First-principles data

crystal	symmetry	system	functional	result
SeO2Cl2	Fdd2	at 4 GPa	r2SCAN+D3(BJ)	lattice constant a 9.567 Å; lattice constant b 12.89 Å; lattice constant c 6.001 Å; density 3.266 g/cm³; mean distance to the nearest neighbour 1.814 Å; shortest distance from Se to its first shell of neighbours 1.604 Å
Au2Nb2V	I4/mmm, #139	-	r²SCAN	lattice constant a 3.309 Å; lattice constant c 15.33 Å; density 12.48 g/cm³; mean distance to the nearest neighbour 2.779 Å